Cd2La5Sr [#123]; linear response in PBEsol; electron-phonon coupling parameter λ_el-ph 1.51